When Rb2ZrBr6 (Fm-3m) is calculated with r²SCAN+rVV10, the magnetization M is 0.0 μB per atom.